Calculated properties

compound	case	theory	remark	result
hexagonal 2H-WSe₂ (P63/mmc) with Se sites 1% occupied by P (3.2×10²⁰ dopants/cm³)	bulk layered crystal, periodic array of neutral dopants, at the undoped r2SCAN+rVV10 lattice, no spin-orbit coupling	LAK on r²SCAN+rVV10 geometries	not checked against measurements	number of free holes per dopant 1
InSb (F-43m) with Cd replacing 3.12% of the In atoms (4.5×10²⁰ cm⁻³)	periodic array of neutral dopants, at the undoped r2SCAN+rVV10 lattice, no spin-orbit coupling	TASK on r²SCAN geometries	not checked against measurements	number of free holes per dopant 1
AlSb (F-43m) with C on 6.25% of the Sb sites (1.1×10²¹ cm⁻³)	periodic array of neutral dopants, at the undoped r2SCAN+rVV10 lattice, no spin-orbit coupling	HSE06 on r²SCAN geometries	not checked against measurements	number of free holes per dopant 1; theoretical band gap of the undoped host 1.738 eV
CdTe (F-43m) with Li replacing 3.12% of the Cd atoms (4.5×10²⁰ cm⁻³)	periodic array of neutral dopants, at the undoped r2SCAN+rVV10 lattice, no spin-orbit coupling	r2SCAN meta-GGA	not checked against measurements	number of free holes per dopant 1
γ-InSe:Zn (R3m) with 2% of In replaced by Zn (3.4 × 10^20 cm^-3)	bulk layered crystal, periodic array of neutral dopants, site beside 3 Se and 1 In (in its layer's lower half, along z), at the undoped r2SCAN+rVV10 lattice, site symmetry 3m, no spin-orbit coupling	r²SCAN on r²SCAN+rVV10 geometries	not checked against measurements; another form is close in energy, and other methods may prefer it	number of free holes per dopant 1
GaAlAs₂ (P-4m2) with a substitutional Be concentration of 3.4×10²⁰/cm³ (3.12% of Al lattice sites)	ordered alloy, periodic array of neutral dopants, at the undoped r2SCAN lattice, no spin-orbit coupling	r2SCAN meta-GGA	not checked against measurements	number of free holes per dopant 1
Ge (Fd-3m) with Cd on 0.781% of the Ge sites (3.4×10²⁰ cm⁻³)	periodic array of neutral dopants, at the undoped r2SCAN lattice, no spin-orbit coupling, conduction band edge taken at L	r2SCAN meta-GGA	not checked against measurements; one dopant per cell can't show mixed charge states	number of free holes per dopant 2
Ca-substituted GaAs (F-43m, Ga-site dopant fraction 6.25%, dopant concentration 1.4×10²¹ cm⁻³)	periodic array of neutral dopants, at the undoped r2SCAN lattice, no spin-orbit coupling	LAK on r²SCAN geometries	not checked against measurements	number of free holes per dopant 1
hexagonal 2H-MoS₂ (P63/mmc) with S sites 1% occupied by Sb (3.7×10²⁰ dopants/cm³)	bulk layered crystal, periodic array of neutral dopants, at the undoped r2SCAN+rVV10 lattice, no spin-orbit coupling	TASK on r²SCAN+rVV10 geometries	not checked against measurements	number of free holes per dopant 1
ZnTe (F-43m) with Cu replacing 3.12% of the Zn atoms (5.6×10²⁰ cm⁻³)	periodic array of neutral dopants, at the undoped r2SCAN+rVV10 lattice, no spin-orbit coupling	TASK on r²SCAN geometries	not checked against measurements	number of free holes per dopant 1
InAlP2 (P-4m2) with Si on 6.25% of the P sites (1.4×10²¹ cm⁻³)	ordered alloy, periodic array of neutral dopants, at the undoped r2SCAN lattice, no spin-orbit coupling	TASK on r²SCAN geometries	not checked against measurements; one dopant per cell can't show mixed charge states	number of free holes per dopant 1
InSb (F-43m) with Si replacing 3.12% of the Sb atoms (4.5×10²⁰ cm⁻³)	periodic array of neutral dopants, at the undoped r2SCAN+rVV10 lattice, no spin-orbit coupling	LAK on r²SCAN geometries	not checked against measurements	number of free holes per dopant 1